Calculations on a surface N atom (bonded to 2 H and Si, and to Ga of the adsorbate; 0.9 Å below the adsorbate-free surface's top heavy atom) beside intact adsorbed GaMe3 on amorphous Si3N4 with areal densities of 4.3 × 10¹⁴ NH2/cm² and 4.3 × 10¹⁴ NH/cm² (coverage = 0.86/nm2) with r²SCAN ΔSCF on r²SCAN+rVV10 geometries (remark: its lab check passed, but had no case like this; one small patch, and a learned potential made the glass; the surface is metastable, as it has a lower form) yield a core-level N 1s binding energy (from the vacuum level of the adsorbate-free surface, calibrated to one measured line) of 403.03 eV, a core-level N 1s binding-energy shift (relative to the substrate's own line) of 2.01 eV, an initial-state part of the N 1s shift (relative to the substrate's own line) of 1.45 eV and a final-state (screening) part of the N 1s shift (relative to the substrate's own line) of 0.56 eV.

With HSE06 ΔSCF on r²SCAN+rVV10 geometries, we obtain for an N atom (bonded to 2 H and N, and to Hf of the surface) of intact adsorbed N2H4 on am-HfO2 with a surface OH concentration of 6.7 per nm² (coverage = 0.84/nm2) (remark: its lab check passed, but had no case like this; one small patch, and a learned potential made the glass) a core-level N 1s binding energy (from the vacuum level of the adsorbate-free surface, calibrated to one measured line) of 406.01 eV.

With PBEsol ΔSCF on r²SCAN+rVV10 geometries, we obtain for an N atom (in a molecule with no bond to the surface; bonded to 2 C and Zr; one of 3 alike) of intact adsorbed ZrCp(NMe2)3 on amorphous SiO2 with 4.1 Si-CH3 per nm² (coverage 0.69 per nm²) (remark: its lab check passed, but had no case like this; one small patch, and a learned potential made the glass) a core-level N 1s binding energy (from the vacuum level of the adsorbate-free surface, calibrated to one measured line) of 402.20 eV.

With PBEsol ΔSCF on r²SCAN+rVV10 geometries, we obtain for an N atom (bonded to 2 H, and to 2 Ru of the surface) of intact adsorbed NH2 on Ru(0001), with a full layer of H in fcc hollows (coverage 0.99 per nm²) (remark: at best metastable, as a reacted form is lower; a bond of the surface opens) a core-level N 1s binding energy (from the Fermi level, calibrated to one measured line) of 398.29 eV.

Calculations on an N atom (bonded to 2 C and Ti; N-C 1.43 to 1.44 Å, N-Ti 1.95 Å) of intact adsorbed Ti(NMe2)4 on clean RuAl(110) (coverage = 1.00/nm2) with PBEsol ΔSCF on r²SCAN+rVV10 geometries (remark: its lab check passed, but had no case like this) yield a core-level N 1s binding energy (from the Fermi level, calibrated to one measured line) of 398.31 eV.

With r²SCAN ΔSCF on r²SCAN+rVV10 geometries, we obtain for a surface N atom (bonded to 3 Al, and to W of the adsorbate; 0.1 Å above the adsorbate-free surface's top heavy atom) beside intact adsorbed WF6 on clean AlN(10-10) (coverage = 1.08/nm2) (remark: its lab check passed, but had no case like this; partly dissociated, with a bond stretched by over 18%; at best metastable, as a reacted form is lower; less sure, as electrons probably drifted into a level that the hole pulls down) a core-level N 1s binding energy (from the vacuum level of the adsorbate-free surface, calibrated to one measured line) of 402.81 eV, a core-level N 1s binding-energy shift (relative to the substrate's own line) of 1.70 eV and a final-state (screening) part of the N 1s shift (relative to the substrate's own line) of -0.25 eV.

With PBEsol ΔSCF on r²SCAN+rVV10 geometries, we obtain for an N atom (in C6H17N3Si; bonded to 2 C and Si, and to W of the surface; N-C 1.47 Å, N-Si 1.92 Å, N-surface W 2.20 Å) of reacted SiH(NMe2)3 (split into C6H18N3Si (on W) and H (on W)) on bare (110)-oriented tungsten surface (coverage = 0.88/nm2) (remark: its lab check passed, but had no case like this; other products may be lower) a core-level N 1s binding energy (from the Fermi level, calibrated to one measured line) of 399.23 eV.

Calculations on the mean line of the regular N atoms inside the amorphous Si3N4 in a stack of Si3N4 capped with SiO2 with r²SCAN ΔSCF on HSE06 geometries (remark: one small model of the interface) yield a core-level N 1s binding energy (from the valence band maximum of amorphous Si3N4, calibrated to one measured line) of 396.47 eV.

Calculations on an N atom (bonded to H, C and Si; one of 2 alike) of gaseous bis(tert-butylamino)silane (SiH2(NHtBu)2) (isolated molecular species) with PBEsol ΔSCF on r²SCAN+rVV10 geometries yield a core-level N 1s binding energy (from the vacuum level, calibrated to one measured line) of 403.65 eV and a core-level N 1s binding-energy shift (relative to N bonded to 3 H in gaseous NH3) of -1.87 eV.

Calculations on an N atom (in C9H24HfN3; bonded to 2 C and Hf, and to Ti of the surface; one of 2 alike) of the adsorbed product of the step Hf(NEtMe)4 → Hf(NEtMe)3* + NEtMe* on clean TiN(100) (coverage = 0.86/nm2) with PBEsol ΔSCF on r²SCAN+rVV10 geometries (remark: its lab check passed, but had no case like this; the product may have lower forms; the hole is probably overscreened in this small cell) yield a core-level N 1s binding energy (from the Fermi level, calibrated to one measured line) of 399.40 eV and a core-level N 1s binding-energy shift (relative to the substrate's own line) of 1.96 eV.

Calculations on an N atom (bonded to 2 C and Hf, and to Al of the surface; one of 2 alike) of intact adsorbed Hf(NMe2)4 on bare NiAl(110) (coverage 1.08 per nm²) with r²SCAN ΔSCF on r²SCAN+rVV10 geometries (remark: its lab check passed, but had no case like this) yield a core-level N 1s binding energy (from the Fermi level, calibrated to one measured line) of 398.16 eV.

Calculations on an N atom (bonded to N and C) of intact adsorbed benzotriazole on Ir(111) surface with a 1/4 ML (2×2) oxygen overlayer in fcc hollow sites (coverage = 0.98/nm2) with RPBE ΔSCF on r²SCAN+rVV10 geometries (remark: its lab check passed, but had no case like this) yield a core-level N 1s binding energy (from the Fermi level, calibrated to one measured line) of 398.70 eV.

With PBEsol ΔSCF on r²SCAN+rVV10 geometries, we obtain for an N atom (in C2H6N; bonded to 2 C, and to Al of the surface) of the adsorbed product of the step SiMe3(NMe2) → SiMe3* + NMe2* on pristine α-Al2O3(0001) (coverage = 0.73/nm2) (remark: its lab check passed, but had no case like this; the product may have lower forms) a core-level N 1s binding energy (from the vacuum level of the adsorbate-free surface, calibrated to one measured line) of 401.57 eV.

Calculations on an N atom (in C6H6N; bonded to H and C, and to Ti of the surface) of the adsorbed product of the step OH* + aniline → NHPh* + H2O on hydroxylated anatase TiO2(001) surface (4.7 terminal OH/nm²) (coverage = 0.78/nm2) with PBEsol ΔSCF on r²SCAN+rVV10 geometries (remark: the real surface's full reconstruction is left out; the product may have lower forms) yield a core-level N 1s binding energy (from the vacuum level of the adsorbate-free surface, calibrated to one measured line) of 403.04 eV.

With PBEsol ΔSCF on HSE06 geometries, we obtain for an N atom (bonded to 3 Si at 1.72 to 1.73 Å; 1.0 Å into the amorphous SiO2 from the interface at the Si face (0001) of 4H-SiC) in a stack of nitrided SiO2 on the polar faces of 4H-SiC (remark: atoms' shifts narrowly missed their lab check; one small model of the interface) a core-level N 1s binding energy (from the valence band maximum of 4H-SiC, calibrated to one measured line) of 396.75 eV.

With HSE06 ΔSCF on r²SCAN+rVV10 geometries, we obtain for an N atom (bonded to 2 C and Ti, and to Zn of the surface) of intact adsorbed Ti(NMe2)4 on bare, unpassivated amorphous InGaZnO4 (coverage = 0.86/nm2) (remark: its lab check passed, but had no case like this; one small patch, and a learned potential made the glass; at best metastable, as a reacted form is lower) a core-level N 1s binding energy (from the vacuum level of the adsorbate-free surface, calibrated to one measured line) of 404.37 eV.